Simulation summary

Formula	Symmetry	Functional	Mean distance from the As site to its 8 nearest neighbours [Å]
ordered Ga0.5In0.5As	No. 12	GGA-PBE	3.018